1. Zr₂Pt₆B (#225): vdW-DF3-opt1 (remark: doubtful: the cell is unstable against strain in DFT) single-crystal elastic constant C11 269.0 GPa, single-crystal elastic constant C12 209.1 GPa, single-crystal elastic constant C44 -229.5 GPa
2. ZnAl2O4 spinel (Fd-3m), +0.5% uniaxial strain along [110]: GGA-PBEsol strain energy per atom 0.166 meV atom⁻¹, σ_uniaxial (tensile > 0) 1.367 GPa